Relaxed structures from a DFT study of Si on C's site near the interface of nitrided SiO2 on the polar faces of 4H-SiC

They can include metastable forms and reference structures, such as a clean host or a free molecule. Learned potentials proposed many of the starting structures, and made any amorphous part.

A periodic cell (C82H3N13O62Si123, charge -1, net moment 1 μB), relaxed in HSE06:
283
Lattice="11.0972 0 0 -0.4268 11.089 0 -0.4669 -0.38 26.8402" pbc="T T T"
Si 5.061 7.966 0.246
C 8.037 0.752 0.565
C 2.063 2.099 0.728
C 0.247 7.99 0.705
N 5.444 9.681 0.667
C 10.174 2.992 0.822
N 5.045 1.456 0.94
C 1.229 5.123 0.927
N 8.429 8.852 0.914
N 10.586 11.015 0.937
N 7.182 3.619 1.028
N 4.182 4.356 0.96
N 9.224 5.881 1.045
N 2.492 10.3 0.965
Si 5.9 4.928 1.087
C 6.212 6.897 1.2
C 3.565 7.46 1.181
Si 7.144 10.059 1.229
Si 9.772 1.185 1.331
Si 10.099 9.336 1.342
Si 4.175 10.828 1.329
Si 1.615 0.367 1.391
Si 6.728 1.962 1.383
Si 3.793 2.674 1.373
Si 2.991 5.613 1.428
Si 2.08 8.586 1.373
Si 0.804 3.385 1.454
Si 8.803 4.175 1.466
Si -0.156 6.295 1.495
Si 8.035 7.173 1.473
Si 4.987 7.593 2.66
C 9.713 1.167 3.234
C 5.915 4.765 3.241
C 7.161 10.081 3.173
C 4.174 10.796 3.232
C 1.603 0.409 3.278
C 6.75 1.852 3.265
C 3.734 2.628 3.27
C 0.752 3.338 3.32
C 8.87 4.115 3.332
C 2.848 5.519 3.325
C 8.067 7.083 3.343
C 1.953 8.548 3.275
C 10.136 9.279 3.25
C -0.089 6.317 3.35
Si 8.859 10.531 3.85
Si 6.304 0.163 3.883
Si 3.314 0.917 3.885
Si 0.318 1.628 3.901
Si 8.433 2.382 3.901
Si 5.477 3.1 3.872
Si 2.446 3.828 3.926
Si 10.573 4.587 3.94
Si 7.556 5.337 3.911
Si 4.579 5.842 3.943
Si 1.623 6.801 3.926
Si 9.743 7.563 3.946
Si 6.838 8.366 3.89
Si 3.653 9.118 3.874
Si 0.719 9.779 3.907
C 6.295 0.152 5.79
C 3.312 0.889 5.789
C 0.316 1.624 5.796
C 8.432 2.371 5.798
C 5.454 3.103 5.788
C 2.46 3.84 5.817
C 10.571 4.59 5.824
C 7.573 5.343 5.811
C 4.597 6.052 5.821
C 1.611 6.809 5.82
C 9.719 7.561 5.829
C 6.719 8.309 5.786
C 3.728 9.03 5.777
C 0.738 9.764 5.801
C 8.847 10.502 5.764
Si 1.601 0.393 6.403
Si 9.705 1.13 6.399
Si 6.724 1.878 6.412
Si 3.751 2.615 6.407
Si 0.752 3.351 6.418
Si 8.85 4.106 6.405
Si 5.876 4.825 6.426
Si 2.89 5.568 6.424
Si -0.103 6.323 6.423
Si 8.002 7.062 6.418
Si 5.01 7.789 6.388
Si 2.021 8.533 6.423
Si 10.132 9.283 6.425
Si 7.144 10.022 6.416
Si 4.161 10.751 6.414
C 1.6 0.383 8.287
C 9.702 1.119 8.282
C 6.721 1.876 8.311
C 3.749 2.616 8.294
C 0.748 3.351 8.305
C 8.84 4.104 8.285
C 5.864 4.83 8.32
C 2.889 5.573 8.306
C -0.118 6.324 8.302
C 7.994 7.06 8.317
C 5.005 7.789 8.297
C 2.02 8.528 8.326
C 10.131 9.28 8.319
C 7.14 10.011 8.31
C 4.154 10.742 8.314
Si -0.103 -0.087 8.936
Si 7.999 0.645 8.934
Si 5.012 1.381 8.937
Si 2.05 2.095 8.887
Si 10.103 2.853 8.867
Si 7.146 3.605 8.936
Si 4.158 4.339 8.946
Si 1.176 5.11 8.895
Si 9.279 5.819 8.932
Si 6.283 6.559 8.936
Si 3.302 7.292 8.949
Si 8.424 8.786 8.939
Si 5.431 9.504 8.938
Si 0.304 8.038 8.951
Si 2.443 10.251 8.951
C 10.091 2.848 10.719
C -0.101 -0.082 10.843
C 7.997 0.646 10.834
C 5.002 1.377 10.835
C 2.054 2.08 10.75
C 7.147 3.609 10.834
C 1.172 5.121 10.757
C 9.278 5.813 10.837
C 6.281 6.556 10.837
C 8.423 8.792 10.834
C 5.422 9.492 10.843
C 4.155 4.34 10.857
C 3.288 7.282 10.86
C 0.287 8.031 10.862
C 2.431 10.241 10.865
Si 0.739 3.347 11.141
Si 9.716 1.157 11.436
Si 6.708 1.885 11.437
Si 8.872 4.076 11.44
Si 7.996 7.06 11.43
Si 7.127 10.01 11.447
Si 1.597 0.407 11.498
Si 3.713 2.612 11.457
Si 5.871 4.833 11.473
Si 2.852 5.552 11.484
Si -0.116 6.289 11.486
Si 4.992 7.761 11.489
Si 1.992 8.506 11.48
Si 10.125 9.294 11.472
Si 4.148 10.735 11.454
C 0.735 3.339 12.866
C 9.73 1.182 13.338
C 6.688 1.893 13.308
C 8 7.07 13.295
C 7.114 10.018 13.334
C 4.14 10.716 13.345
C 3.691 2.622 13.365
C 8.904 4.061 13.365
C 5.905 4.839 13.39
C 2.825 5.511 13.422
C -0.131 6.263 13.44
C 4.97 7.726 13.414
C 1.97 8.492 13.367
C 10.115 9.324 13.384
C 1.593 0.426 13.486
Si 6.26 0.167 13.932
Si 0.362 1.851 13.889
Si 8.408 2.366 13.928
Si 2.213 3.745 13.877
Si -0.371 4.393 13.896
Si 7.66 5.345 13.917
Si 3.685 8.987 13.924
Si 8.805 10.564 13.942
Si 3.336 0.895 13.987
Si 5.423 3.134 13.984
Si 9.675 7.596 13.953
Si 6.701 8.274 13.961
Si 4.549 5.963 14.053
Si 1.563 6.738 14.071
Si 0.722 9.751 14.061
C 0.74 3.311 15.179
H 6.714 8.273 15.441
O 7.92 5.487 15.533
O 3.482 8.932 15.547
O 3.636 0.967 15.608
O 8.385 2.193 15.569
O 8.551 10.746 15.579
N 6.302 0.409 15.673
N 5.373 3.099 15.747
O 4.529 5.656 15.692
N 9.486 7.808 15.667
N 1.612 6.792 15.85
N 0.74 9.428 15.807
Si 7.916 0.756 16.19
Si 5.053 1.456 16.266
H 0.727 3.282 16.267
Si 2.126 8.427 16.28
Si 8.951 6.356 16.425
Si 5 4.481 16.734
O 10.315 5.464 16.667
Si -0.619 8.796 16.69
Si 0.572 6.259 17.15
O 6.097 5.186 17.707
O 8.179 6.796 17.747
O 0.005 7.684 17.704
O 7.892 0.858 17.771
O 3.931 3.892 17.847
O 2.585 8.392 17.807
O 9.827 9.73 17.834
O 4.884 1.469 17.874
Si 6.836 6.363 18.526
O 1.077 5.643 18.582
Si 3.987 2.526 18.735
O 5.907 7.674 18.722
O 0.217 0.703 18.923
O 2.492 1.959 18.945
Si 7.584 0.341 19.263
Si 2.418 8.836 19.335
O 5.967 10.327 19.297
O 1.998 10.396 19.305
Si 9.995 10.474 19.257
Si 1.699 0.728 19.586
Si 5.479 8.841 19.765
O 8.515 10.747 19.757
O 7.381 5.828 19.937
Si 0.599 6.373 19.993
O 1.354 7.834 20.044
O 3.886 8.778 20.001
O 10.055 6.201 20.134
O 7.375 1.66 20.161
O 4.646 2.638 20.189
O -0.398 9.833 20.607
O 8.811 3.847 20.803
Si 8.727 5.477 20.763
O 1.489 0.819 21.199
O 6.18 8.504 21.172
O 1.127 5.654 21.328
Si 7.846 2.662 21.351
Si 5.05 2.445 21.739
O 6.446 3.26 21.944
Si 0.23 10.673 21.878
O 5.372 0.923 22.224
O 7.636 10.444 22.171
O 8.444 5.957 22.267
O 8.639 1.849 22.502
Si 6.684 9.203 22.523
O 3.79 2.893 22.613
O 10.548 0.105 22.79
Si 1.286 5.767 22.931
O 1.247 9.88 22.858
Si 8.988 0.357 23.029
O 2.5 6.827 23.245
O 1.644 4.252 23.344
O 7.517 8.152 23.37
O 5.446 9.732 23.408
Si 5.309 0.135 23.645
Si 7.723 6.577 23.556
O -0.066 6.24 23.698
Si 2.995 3.56 23.844
O 6.279 5.91 23.85
O 3.778 -0.024 24.057
O 4.005 4.703 24.329
Si 2.014 10.198 24.266
O 8.634 0.046 24.586
O 6.171 0.886 24.809
O 8.665 6.435 24.825
Si 2.668 7.201 24.827
O 2.582 2.483 24.967
Si 5.188 5.54 24.962
O 2.419 8.8 24.969
Si 10.215 6.087 25.108
O 1.524 0.057 25.198
O -0.063 2.097 25.233
O 8.319 2.41 25.355
O 4.412 7.081 25.382
Si 7.638 0.919 25.545
O 10.116 4.489 25.46
Si 1.419 1.608 25.696
O 1.942 6.18 25.72
Si 9.785 2.947 25.845
O 5.747 4.813 26.225
O -0.429 7.269 26.156
H 0.821 4.762 26.682

A periodic cell (C82H3N13O62Si123, charge -2), relaxed in HSE06:
283
Lattice="11.0972 0 0 -0.4268 11.089 0 -0.4669 -0.38 26.8402" pbc="T T T"
Si 5.044 7.944 0.288
C 8.036 0.751 0.573
C 2.066 2.098 0.732
C 0.242 7.991 0.707
N 5.437 9.674 0.678
C 10.178 2.99 0.825
N 5.046 1.457 0.946
C 1.234 5.125 0.933
N 8.426 8.852 0.914
N 10.586 11.015 0.939
N 7.186 3.62 1.03
N 4.179 4.356 0.969
N 9.232 5.872 1.039
N 2.488 10.302 0.967
Si 5.9 4.934 1.073
C 3.525 7.444 1.139
C 6.222 6.875 1.175
Si 7.138 10.05 1.244
Si 9.774 1.183 1.338
Si 10.092 9.332 1.347
Si 4.171 10.823 1.345
Si 1.616 0.365 1.397
Si 6.727 1.965 1.39
Si 3.796 2.677 1.38
Si 2.995 5.623 1.442
Si 2.076 8.578 1.369
Si 0.808 3.389 1.456
Si 8.806 4.176 1.468
Si -0.154 6.294 1.496
Si 8.028 7.163 1.464
Si 5.007 7.655 2.732
C 9.717 1.171 3.24
C 5.917 4.77 3.249
C 7.167 10.082 3.182
C 4.163 10.8 3.243
C 1.601 0.415 3.283
C 6.749 1.851 3.272
C 3.733 2.633 3.278
C 0.756 3.343 3.325
C 8.872 4.114 3.336
C 2.857 5.527 3.336
C 8.098 7.075 3.336
C 1.923 8.557 3.269
C 10.129 9.286 3.255
C -0.079 6.316 3.354
Si 8.851 10.531 3.848
Si 6.3 0.152 3.881
Si 3.317 0.918 3.886
Si 0.319 1.634 3.901
Si 8.433 2.383 3.9
Si 5.478 3.107 3.872
Si 2.452 3.838 3.928
Si 10.576 4.591 3.938
Si 7.559 5.345 3.904
Si 4.591 5.87 3.938
Si 1.63 6.81 3.92
Si 9.751 7.563 3.938
Si 6.835 8.331 3.883
Si 3.64 9.085 3.86
Si 0.712 9.782 3.901
C 6.295 0.152 5.795
C 3.312 0.895 5.795
C 0.317 1.63 5.801
C 8.433 2.374 5.802
C 5.455 3.106 5.794
C 2.462 3.845 5.823
C 10.574 4.594 5.827
C 7.577 5.348 5.814
C 4.601 6.058 5.827
C 1.614 6.815 5.823
C 9.724 7.564 5.829
C 6.732 8.311 5.803
C 3.723 9.035 5.789
C 0.737 9.768 5.803
C 8.849 10.507 5.769
Si 1.602 0.396 6.4
Si 9.705 1.133 6.396
Si 6.723 1.877 6.409
Si 3.753 2.619 6.405
Si 0.754 3.356 6.417
Si 8.85 4.111 6.401
Si 5.878 4.832 6.42
Si 2.895 5.576 6.419
Si -0.1 6.328 6.419
Si 8.005 7.07 6.417
Si 5.014 7.799 6.38
Si 2.025 8.541 6.421
Si 10.133 9.286 6.42
Si 7.148 10.02 6.413
Si 4.158 10.749 6.41
C 1.601 0.386 8.29
C 9.704 1.123 8.286
C 6.723 1.879 8.315
C 3.75 2.62 8.299
C 0.75 3.355 8.309
C 8.842 4.107 8.288
C 5.867 4.834 8.322
C 2.891 5.578 8.309
C -0.116 6.327 8.305
C 7.998 7.061 8.324
C 5.007 7.794 8.302
C 2.019 8.531 8.332
C 10.131 9.283 8.322
C 7.142 10.016 8.317
C 4.155 10.747 8.32
Si -0.102 -0.084 8.934
Si 8 0.648 8.934
Si 5.013 1.384 8.935
Si 2.052 2.098 8.886
Si 10.105 2.857 8.866
Si 7.147 3.609 8.934
Si 4.16 4.344 8.943
Si 1.178 5.114 8.893
Si 9.282 5.822 8.931
Si 6.285 6.564 8.933
Si 3.304 7.297 8.946
Si 0.305 8.041 8.95
Si 8.425 8.79 8.938
Si 5.433 9.508 8.936
Si 2.445 10.254 8.949
C 10.092 2.851 10.722
C -0.1 -0.079 10.846
C 7.998 0.649 10.838
C 5.003 1.381 10.838
C 2.056 2.084 10.753
C 7.149 3.612 10.837
C 1.174 5.124 10.759
C 9.28 5.815 10.841
C 6.283 6.559 10.841
C 8.424 8.795 10.838
C 5.423 9.496 10.847
C 4.156 4.343 10.859
C 3.289 7.286 10.864
C 0.287 8.034 10.866
C 2.432 10.245 10.868
Si 0.74 3.35 11.139
Si 9.717 1.16 11.435
Si 6.71 1.888 11.437
Si 8.873 4.079 11.438
Si 7.998 7.063 11.428
Si 7.128 10.013 11.446
Si 1.598 0.41 11.495
Si 3.715 2.615 11.454
Si 5.872 4.836 11.472
Si 2.854 5.556 11.482
Si -0.115 6.292 11.484
Si 4.994 7.764 11.487
Si 1.994 8.509 11.479
Si 10.126 9.297 11.471
Si 4.149 10.738 11.452
C 0.736 3.342 12.867
C 9.731 1.185 13.341
C 6.689 1.896 13.31
C 8.001 7.072 13.296
C 7.116 10.021 13.336
C 4.141 10.719 13.347
C 3.692 2.625 13.367
C 8.905 4.064 13.368
C 5.906 4.841 13.393
C 2.826 5.513 13.424
C -0.13 6.266 13.443
C 4.971 7.729 13.418
C 1.971 8.495 13.37
C 10.116 9.327 13.386
C 1.594 0.429 13.488
Si 6.261 0.169 13.93
Si 0.363 1.853 13.888
Si 8.409 2.369 13.93
Si 2.214 3.748 13.877
Si -0.37 4.396 13.895
Si 7.661 5.347 13.917
Si 3.686 8.989 13.925
Si 8.806 10.567 13.943
Si 3.336 0.897 13.986
Si 5.424 3.136 13.984
Si 9.677 7.599 13.953
Si 6.702 8.276 13.961
Si 4.55 5.965 14.054
Si 1.564 6.741 14.071
Si 0.723 9.754 14.061
C 0.742 3.315 15.18
H 6.716 8.276 15.442
O 7.92 5.491 15.535
O 3.483 8.935 15.55
O 3.635 0.969 15.609
O 8.385 2.194 15.572
O 8.552 10.748 15.581
N 6.302 0.409 15.674
N 5.374 3.098 15.75
O 4.527 5.654 15.696
N 9.487 7.812 15.667
N 0.741 9.432 15.809
N 1.612 6.795 15.853
Si 7.916 0.756 16.191
Si 5.053 1.455 16.265
H 0.729 3.286 16.268
Si 2.126 8.43 16.281
Si 8.95 6.361 16.425
Si 5.001 4.479 16.736
O 10.313 5.468 16.67
Si -0.618 8.8 16.691
Si 0.572 6.263 17.152
O 6.098 5.188 17.706
O 8.177 6.802 17.746
O 0.005 7.688 17.705
O 7.889 0.854 17.773
O 2.585 8.398 17.808
O 9.828 9.732 17.837
O 4.883 1.463 17.873
O 3.937 3.887 17.855
Si 6.838 6.362 18.528
O 1.075 5.645 18.582
Si 3.991 2.518 18.741
O 5.907 7.671 18.729
O 0.222 0.701 18.924
O 2.494 1.957 18.948
Si 7.585 0.338 19.267
Si 2.418 8.834 19.34
O 5.97 10.322 19.301
O 2.005 10.397 19.314
Si 9.999 10.473 19.261
Si 1.701 0.726 19.593
Si 5.482 8.837 19.775
O 8.518 10.746 19.757
O 7.384 5.821 19.934
Si 0.599 6.369 20.001
O 1.35 7.835 20.04
O 3.888 8.773 20.004
O 10.052 6.195 20.135
O 7.376 1.657 20.163
O 4.655 2.617 20.192
O -0.394 9.834 20.61
O 8.803 3.841 20.805
Si 8.725 5.472 20.771
O 1.487 0.819 21.204
O 6.186 8.502 21.179
O 1.132 5.65 21.324
Si 7.841 2.657 21.36
Si 5.044 2.42 21.749
Si 0.232 10.67 21.888
O 6.437 3.244 21.952
O 5.374 0.899 22.231
O 7.639 10.445 22.171
O 8.431 5.948 22.269
O 8.641 1.845 22.504
Si 6.699 9.196 22.533
O 3.769 2.85 22.605
O 10.546 0.101 22.792
Si 1.294 5.77 22.938
O 1.25 9.878 22.862
Si 8.987 0.355 23.039
O 2.507 6.844 23.205
O 1.641 4.239 23.311
O 7.552 8.152 23.366
O 5.462 9.716 23.421
Si 7.733 6.573 23.573
Si 5.315 0.117 23.661
O -0.086 6.239 23.66
Si 2.988 3.554 23.83
O 6.281 5.932 23.865
O 3.786 -0.059 24.069
O 4.018 4.7 24.255
Si 2.012 10.176 24.282
O 8.631 0.04 24.591
O 6.177 0.881 24.812
O 8.685 6.419 24.827
Si 2.66 7.17 24.81
O 2.579 2.486 24.964
Si 5.17 5.534 24.955
O 2.388 8.769 24.976
Si 10.245 6.082 25.103
O 1.529 0.056 25.197
O -0.061 2.085 25.234
O 8.329 2.405 25.353
O 10.138 4.481 25.449
O 4.372 7.048 25.377
Si 7.641 0.918 25.561
O 1.868 6.093 25.576
Si 1.423 1.607 25.704
Si 9.794 2.946 25.851
O 5.706 4.751 26.192
O -0.429 7.275 26.15
H 0.837 4.769 26.688

A periodic cell (C83H3N13O62Si122), relaxed in r2SCAN:
283
Lattice="11.0972 0 0 -0.4268 11.089 0 -0.4669 -0.38 26.8402" pbc="T T T"
Si 5.029 7.862 0.492
C 7.993 0.688 0.552
C 3.223 7.279 0.624
C 2.046 2.059 0.696
Si 5.928 4.82 0.653
C 0.186 7.948 0.706
C 10.144 2.935 0.809
N 5.392 9.546 0.767
N 5.026 1.382 0.907
N 4.236 4.3 0.867
C 1.239 5.057 0.878
N 8.38 8.769 0.897
N 2.456 10.247 0.928
N 10.555 10.968 0.902
N 7.137 3.593 0.977
N 9.243 5.816 1.008
Si 9.739 1.127 1.322
Si 3.79 2.607 1.334
C 6.167 6.609 1.3
Si 10.055 9.289 1.329
Si 7.113 9.984 1.265
Si 1.587 0.328 1.366
Si 6.698 1.905 1.37
Si 0.781 3.329 1.433
Si 2.992 5.515 1.428
Si 1.997 8.558 1.357
Si 4.133 10.761 1.357
Si 8.796 4.133 1.462
Si -0.149 6.245 1.486
Si 8.07 7.079 1.497
C 5.692 6.484 2.752
C 1.607 0.394 3.247
C 9.684 1.113 3.22
C 6.732 1.876 3.24
C 3.74 2.64 3.224
C 2.034 8.501 3.236
C 10.162 9.256 3.227
C 7.092 9.974 3.167
C 4.16 10.76 3.228
C 0.756 3.316 3.295
C 8.875 4.082 3.319
C 2.863 5.535 3.292
C -0.076 6.287 3.33
C 8.125 7.066 3.345
C 5.953 4.963 3.406
Si 5.465 3.19 3.823
Si 6.615 8.142 3.831
Si 8.825 10.455 3.845
Si 6.283 0.144 3.866
Si 3.322 0.899 3.871
Si 0.306 1.594 3.888
Si 8.429 2.355 3.897
Si 2.451 3.82 3.913
Si 10.583 4.561 3.935
Si 1.616 6.797 3.91
Si 9.767 7.558 3.94
Si 3.835 8.992 3.898
Si 0.767 9.754 3.879
Si 7.654 5.349 3.987
Si 4.5 6.013 3.962
C 5.456 3.137 5.744
C 6.285 0.154 5.77
C 3.312 0.909 5.771
C 0.311 1.616 5.779
C 8.432 2.365 5.788
C 2.462 3.853 5.797
C 10.575 4.583 5.813
C 4.568 6.118 5.818
C 1.604 6.815 5.803
C 9.724 7.558 5.82
C 6.689 8.264 5.765
C 3.709 9.054 5.822
C 0.745 9.76 5.776
C 8.839 10.482 5.751
C 7.612 5.344 5.853
Si 1.605 0.392 6.393
Si 9.699 1.115 6.392
Si 6.717 1.885 6.394
Si 3.757 2.632 6.393
Si 0.753 3.345 6.413
Si 8.864 4.094 6.428
Si 5.878 4.859 6.4
Si 2.874 5.587 6.431
Si -0.105 6.321 6.424
Si 8.005 7.072 6.43
Si 4.989 7.828 6.435
Si 2.022 8.544 6.432
Si 10.137 9.278 6.417
Si 7.128 9.996 6.383
Si 4.149 10.762 6.418
C 1.603 0.386 8.278
C 9.703 1.119 8.274
C 6.717 1.885 8.295
C 3.753 2.627 8.281
C 0.752 3.352 8.295
C 8.85 4.101 8.296
C 5.862 4.847 8.302
C 2.887 5.581 8.306
C -0.116 6.325 8.301
C 7.998 7.069 8.325
C 5.002 7.8 8.327
C 2.014 8.53 8.333
C 10.134 9.283 8.313
C 7.135 10.008 8.291
C 4.154 10.757 8.319
Si -0.1 -0.085 8.935
Si 7.995 0.646 8.923
Si 5.013 1.391 8.938
Si 2.055 2.1 8.885
Si 10.11 2.85 8.875
Si 7.144 3.614 8.931
Si 4.162 4.349 8.944
Si 1.176 5.111 8.901
Si 9.282 5.824 8.94
Si 6.286 6.57 8.946
Si 8.425 8.796 8.942
Si 5.432 9.518 8.949
Si 3.298 7.301 8.964
Si 0.304 8.042 8.96
Si 2.445 10.256 8.956
C 10.1 2.853 10.726
C -0.096 -0.076 10.845
C 7.999 0.653 10.829
C 5.005 1.39 10.837
C 2.059 2.09 10.751
C 7.149 3.618 10.831
C 1.176 5.125 10.763
C 9.283 5.821 10.844
C 6.287 6.565 10.846
C 8.426 8.802 10.84
C 4.159 4.35 10.858
C 3.289 7.291 10.873
C 0.289 8.038 10.871
C 5.426 9.507 10.852
C 2.435 10.25 10.871
Si 0.745 3.352 11.161
Si 9.72 1.162 11.442
Si 6.712 1.894 11.443
Si 8.876 4.083 11.443
Si 8.001 7.069 11.443
Si 1.602 0.416 11.504
Si 3.718 2.622 11.464
Si 5.877 4.843 11.481
Si 2.856 5.56 11.495
Si -0.111 6.296 11.497
Si 4.998 7.773 11.497
Si 1.995 8.517 11.495
Si 10.129 9.303 11.483
Si 7.131 10.021 11.459
Si 4.152 10.748 11.464
C 0.744 3.347 12.887
C 9.734 1.191 13.346
C 6.695 1.904 13.316
C 8.008 7.08 13.31
C 7.122 10.03 13.35
C 3.699 2.631 13.376
C 8.91 4.071 13.369
C 5.913 4.851 13.399
C 2.834 5.523 13.436
C 4.978 7.743 13.423
C 1.978 8.507 13.383
C 10.122 9.335 13.398
C 4.147 10.732 13.357
C 1.601 0.437 13.498
C -0.12 6.274 13.456
Si 6.266 0.179 13.949
Si 0.367 1.858 13.909
Si 8.415 2.379 13.936
Si 2.224 3.756 13.9
Si -0.365 4.403 13.911
Si 7.669 5.353 13.931
Si 3.695 9.004 13.937
Si 3.341 0.907 14.006
Si 5.432 3.146 13.992
Si 9.685 7.606 13.966
Si 6.708 8.285 13.979
Si 8.813 10.575 13.958
Si 4.56 5.983 14.058
Si 1.576 6.753 14.089
Si 0.728 9.766 14.078
C 0.745 3.321 15.209
H 6.72 8.28 15.461
O 3.639 0.984 15.633
O 8.394 2.213 15.58
O 7.945 5.482 15.551
O 3.5 8.962 15.564
O 8.562 10.761 15.598
N 6.309 0.424 15.696
O 4.549 5.697 15.702
N 9.508 7.807 15.682
N 5.381 3.118 15.758
N 0.748 9.454 15.832
N 1.636 6.818 15.874
Si 7.927 0.776 16.206
Si 5.06 1.475 16.288
H 0.729 3.296 16.298
Si 2.145 8.46 16.3
Si 8.979 6.353 16.44
Si 5.009 4.509 16.73
O 10.348 5.473 16.711
Si -0.614 8.808 16.706
Si 0.605 6.283 17.178
O 6.111 5.197 17.717
O 0.028 7.711 17.737
O 7.908 0.894 17.79
O 3.916 3.938 17.834
O 8.212 6.802 17.765
O 2.61 8.441 17.83
O 9.78 9.729 17.84
O 4.893 1.509 17.903
Si 6.855 6.379 18.52
O 1.131 5.686 18.619
Si 4 2.59 18.741
O 5.939 7.706 18.703
O 0.272 0.693 18.881
O 2.513 2.019 19.005
Si 10.009 10.496 19.237
Si 7.614 0.403 19.291
O 6.014 10.365 19.347
Si 2.469 8.883 19.36
O 2.076 10.45 19.366
Si 1.725 0.762 19.599
O 8.992 -0.238 19.8
Si 5.528 8.861 19.762
O 7.392 5.839 19.94
Si 0.634 6.439 20.006
O 3.938 8.798 20.029
O 10.09 6.26 20.122
O 1.407 7.886 20.084
O 7.401 1.741 20.174
O 4.683 2.778 20.185
O -0.385 9.822 20.577
Si 8.76 5.541 20.747
O 8.875 3.915 20.865
O 1.447 0.849 21.211
O 6.24 8.475 21.162
Si 7.894 2.722 21.374
O 1.135 5.742 21.383
Si 5.103 2.545 21.718
Si 0.214 10.664 21.85
O 6.5 3.347 21.972
O 5.429 1.011 22.156
O 8.5 6.111 22.232
O 7.575 10.505 22.157
O 8.676 1.88 22.522
Si 6.651 9.243 22.507
O 3.851 2.986 22.634
O 10.53 0.05 22.789
O 1.255 9.864 22.816
Si 8.98 0.366 23.019
Si 1.218 5.771 22.98
O 5.346 9.763 23.312
O 1.602 4.259 23.382
O 7.474 8.242 23.437
Si 7.677 6.654 23.484
O 2.414 6.801 23.462
Si 5.293 0.2 23.555
O 6.193 5.977 23.598
Si 2.978 3.574 23.842
O -0.121 6.208 23.771
O 3.732 0.168 23.892
Si 2.048 10.304 24.168
O 3.89 4.782 24.408
O 8.624 0.018 24.575
O 6.143 0.864 24.78
Si 5.192 5.607 24.781
O 8.519 6.395 24.818
Si 2.876 7.406 24.868
O 2.644 8.98 24.894
O 2.565 2.502 24.97
O 1.519 0.067 25.143
Si 10.062 6.04 25.119
O -0.092 2.087 25.206
O 8.261 2.368 25.358
O 10.021 4.445 25.446
O 4.524 7.104 25.371
Si 7.603 0.863 25.532
Si 1.394 1.604 25.673
Si 9.732 2.893 25.834
O 5.904 4.803 25.938
O 2.187 6.653 26.112
O -0.435 7.184 26.131
H 0.802 4.677 26.629
